1. F2 N2 Zn1 (C2/m): LDA (remark: doubtful) hole mass (harmonic mean over directions) 3.182 m_e
2. Ca1 Cl6 Ge1 Na2 (R3), external pressure of 2 GPa: HSEsol theoretical band gap 4.99 eV
3. SrMnCoP2 (I-4m2), on the lattice of SrMnIrP2: HSE06 density of states within about 0.2 eV of the Fermi level 0.361 states/eV per atom
4. S1 Se2 Sn2 Te1 (P3m1): rVV10 volume 27.6 Å³/atom
5. Zn4SnSiO8 (I-4): r2SCAN+D3(BJ)-ATM (remark: without LO-TO splitting) highest zone-center phonon 874 cm-1
6. Ir1 Rh1 Sn1 Zn1 (F-43m), keeping the IrRhZnGa lattice: AM05 density of states within about 0.2 eV of the Fermi level 0.467 states/eV per atom, mean Fermi velocity 4.248 10⁵ m/s
7. CoCu2In (P4/mmm): MACE-MPA-0 (machine-learned potential) volume 13.9 Å³/atom
8. La2CuO2 (I4/mmm): r²SCAN density of states within about 0.2 eV of the Fermi level 0.346 states/eV per atom, Drude plasma energy (mean over directions) 2.968 eV, Drude plasma energy (in the basal plane) 3.617 eV, Drude plasma energy (along c) 0.505 eV, resistivity times mean free path, ρλ (mean over directions) 26.42 10⁻¹⁶ Ω m², resistivity times mean free path, ρλ (in the basal plane) 17.77 10⁻¹⁶ Ω m²
9. Ge1 In2 O1 (R-3m): MACE-MPA-0 (machine-learned potential) elastic constant C44 8.95 GPa, Poisson's ratio (Hill average) 0.385, longitudinal speed of sound in a polycrystal 3.335 km/s, transverse speed of sound in a polycrystal 1.443 km/s, elastic Debye temperature 178.5 K
10. Al2 B3 N1 P4 (R3m): HSE06 formation energy -0.03 eV/atom
11. Zr2Mo (C2/m), on the lattice of Ti2Mo: PBEsol electron-phonon coupling constant λ 1.239, electrons' mean free path at 300 K 2.668 nm
12. Cs2Al2As2S (C2/m), at 6 GPa: B3LYP (remark: without LO-TO splitting) highest zone-center phonon 455 cm-1